DFT results

Calculations on tetragonal GdY5Ag4Al2 [I4/mmm, #139] with PBEsol yield an E_mix (ref. Y3Ag2Al and Gd3Ag2Al, both P4/mmm) of 1.478 meV/atom, a Poisson's ratio (Voigt–Reuss–Hill average) of 0.305, a polycrystalline longitudinal elastic wave velocity v_l of 4.182 km s⁻¹, a speed of sound (shear waves, polycrystal) of 2.215 km s⁻¹ and a Debye temperature Θ_D from the average sound velocity of 259.1 K.